MACE-MPA-0+D3(BJ) (machine-learned potential) predicts that ordered In0.5Al0.25Ga0.25P0.75As0.25 (Cm, no. 8) (biaxial ε∥ = -0.5%, (010) plane) has a strain energy of 0.550 meV atom⁻¹ and a direction-averaged in-plane stress σip (positive for tension) of -0.754 GPa. r2SCAN meta-GGA predicts that ordered In0.5Al0.5P0.25As0.75 (P3m1, no. 156) (biaxial ε∥ = -2.4%, (10-10) plane) has a strain energy of 12.79 meV atom⁻¹ and a direction-averaged in-plane stress σip (positive for tension) of -3.493 GPa. DFT (PBEsol) gives Sr2AlO3H (I4mm) (+3% biaxial strain in the (110) plane) a strain energy of 15.96 meV atom⁻¹ and a direction-averaged in-plane stress σip (positive for tension) of 6.233 GPa. DFT (PBEsol) predicts that zinc-blende ZnSe (F-43m) (-3% uniaxial strain along [001]) has a strain energy of 3.001 meV atom⁻¹ and a uniaxial normal stress (compression negative) of -1.382 GPa. rVV10 gives ordered Sr0.5Ca0.5I2 (P2/m, no. 10) (biaxial ε∥ = +2%, (100) plane) a strain energy of 3.011 meV atom⁻¹ and a direction-averaged in-plane stress σip (positive for tension) of 0.556 GPa. PET-OMAD-S+D3(BJ) (machine-learned potential) gives HgSe (Pnma) (-0.75% biaxial strain in the (100) plane) (remark: doubtful: it relaxed to a cell whose proportions differ from the given one's by over 8%) a strain energy of 0.543 meV atom⁻¹ and a direction-averaged in-plane stress σip (positive for tension) of -0.465 GPa. DFT (PBEsol) predicts that indium tantalate (Cmmm, no. 65) (biaxial ε∥ = +3%, (001) plane) has a strain energy of 20.02 meV atom⁻¹ and a direction-averaged in-plane stress σip (positive for tension) of 8.794 GPa. DFT (PBEsol) predicts that α-PbO2-type tin dioxide (biaxial ε∥ = +2.4%, (001) plane) has a strain energy of 12.25 meV atom⁻¹ and a direction-averaged in-plane stress σip (positive for tension) of 6.596 GPa. rigid-ion Morse (force field) predicts that normal spinel magnesium aluminate (+1.6% strain along the [110] axis, no transverse cell relaxation) has a strain energy of 2.525 meV atom⁻¹ and a uniaxial normal stress (compression negative) of 5.312 GPa. r2SCAN meta-GGA gives ordered In0.8Al0.2Sb0.6P0.4 (Cm, no. 8) (biaxial ε∥ = -0.5%, (001) plane) a strain energy of 0.393 meV atom⁻¹ and a direction-averaged in-plane stress σip (positive for tension) of -0.426 GPa. r2SCAN+D3(BJ)-ATM gives ordered Sn0.75Ge0.25S0.5Se1.5 (P3m1, no. 156) (+2.4% [1-100] uniaxial strain) a strain energy of 4.515 meV atom⁻¹ and a uniaxial normal stress (compression negative) of 2.399 GPa. Stillinger-Weber (force field) gives ordered Cd0.4Hg0.6S0.2Te0.8 (Cm, no. 8) (-2.4% strain along the [010] axis, no transverse cell relaxation) a strain energy of 4.269 meV atom⁻¹ and a uniaxial normal stress (compression negative) of -1.790 GPa. PET-MAD-S 1.6 (machine-learned potential) predicts that wurtzite aluminum antimonide (biaxial ε∥ = -1.5%, (0001) plane) has a strain energy of 4.942 meV atom⁻¹ and a direction-averaged in-plane stress σip (positive for tension) of -1.812 GPa. vdW-DF-cx predicts that monoclinic nickel diphosphide (C2/c, no. 15) (biaxial ε∥ = +3%, (010) plane) has a strain energy of 20.63 meV atom⁻¹ and a direction-averaged in-plane stress σip (positive for tension) of 7.190 GPa. r2SCAN+rVV10 predicts that tungsten trioxide (P-421m, no. 113) (biaxial ε∥ = -1.5%, (100) plane) (remark: doubtful: the cells may differ in a second way, such as a distortion that only some of them made, so their differences needn't come from the stated change) has a strain energy of -3.971 meV atom⁻¹. DFT (PBEsol) predicts that SnSi3 (R3m) (+1.6% biaxial strain in the (0001) plane) has a strain energy of 5.816 meV atom⁻¹ and a direction-averaged in-plane stress σip (positive for tension) of 2.527 GPa. Hartree-Fock+SOC predicts that tantalum phosphide (I41md, no. 109) (biaxial ε∥ = -1.6%, (001) plane) has a strain energy of 14.58 meV atom⁻¹ and a direction-averaged in-plane stress σip (positive for tension) of -9.686 GPa. MACE-MPA-0 (machine-learned potential) predicts that Co2AlSi (Fm-3m) (-0.8% biaxial strain in the (110) plane) has a strain energy of 1.922 meV atom⁻¹ and a direction-averaged in-plane stress σip (positive for tension) of -3.644 GPa. GFN1-xTB (tight binding) predicts that GeSi6C (P3m1, no. 156) (biaxial ε∥ = +0.5%, (0001) plane) has a strain energy of 0.577 meV atom⁻¹ and a direction-averaged in-plane stress σip (positive for tension) of 0.957 GPa. DFT-LDA predicts that tin sesquioxide (R-3, no. 148) (+2.4% biaxial strain parallel to (0001), zero out-of-plane strain) (remark: doubtful: it relaxed to a cell whose proportions differ from the given one's by over 8%) has a strain energy of 11.74 meV atom⁻¹ and a direction-averaged in-plane stress σip (positive for tension) of 4.646 GPa. DFT (PBEsol) gives RuAl2 (I4/mmm, no. 139) (-2.25% strain along the [110] axis, no transverse cell relaxation) a strain energy of 8.113 meV atom⁻¹ and a uniaxial normal stress (compression negative) of -8.683 GPa. optB88-vdW gives CN (Pnnm, no. 58) (-1% [010] uniaxial strain) a strain energy of 0.961 meV atom⁻¹ and a uniaxial normal stress (compression negative) of -4.625 GPa. SevenNet-l3i5 (machine-learned potential) predicts that Rb2SeBr4 (I4/mmm, no. 139) (biaxial ε∥ = -1%, (110) plane) has a strain energy of 0.350 meV atom⁻¹ and a direction-averaged in-plane stress σip (positive for tension) of -0.139 GPa. optB88-vdW gives β-cristobalite SiO2 (I-42d) (+4.5% biaxial strain in the (110) plane) a strain energy of 15.27 meV atom⁻¹ and a direction-averaged in-plane stress σip (positive for tension) of 3.849 GPa. HSE06 hybrid DFT gives CaAg3Ga2 (Cmmm, no. 65) (biaxial ε∥ = +2%, (001) plane) (remark: doubtful) a strain energy of 6.230 meV atom⁻¹. PET-OMat-S (machine-learned potential) gives Ga2AlPSb2 (P3m1, no. 156) (biaxial ε∥ = -1%, (10-10) plane) a strain energy of 1.885 meV atom⁻¹ and a direction-averaged in-plane stress σip (positive for tension) of -1.117 GPa. r2SCAN+D3(BJ) predicts that 1T-hafnium diselenide (-1.5% strain along the [11-20] axis, no transverse cell relaxation) has a strain energy of 2.435 meV atom⁻¹ and a uniaxial normal stress (compression negative) of -2.007 GPa. r2SCAN meta-GGA predicts that Ga5N3As2 (R3m, no. 160) (biaxial ε∥ = -1%, (10-10) plane) has a strain energy of 2.385 meV atom⁻¹ and a direction-averaged in-plane stress σip (positive for tension) of -2.508 GPa. DFT-LDA predicts that Mg2CdZn3O6 (P3m1) (+0.8% biaxial strain in the (10-10) plane) has a strain energy of 1.343 meV atom⁻¹ and a direction-averaged in-plane stress σip (positive for tension) of 2.697 GPa. BEEF-vdW predicts that ordered In0.5Al0.5Cl3 (C2, no. 5) (biaxial ε∥ = +1%, (001) plane) has a strain energy of 0.853 meV atom⁻¹ and a direction-averaged in-plane stress σip (positive for tension) of 0.693 GPa. r2SCAN meta-GGA gives AlPS3Se (P1, no. 1) (biaxial ε∥ = +0.8%, (001) plane) a strain energy of 0.207 meV atom⁻¹ and a direction-averaged in-plane stress σip (positive for tension) of 0.177 GPa. DFT (PBEsol) gives orthorhombic perovskite potassium niobate (under +2.25% shear between [001] and [100]) a strain energy of 1.568 meV atom⁻¹ and a shear component of the stress tensor of 1.840 GPa.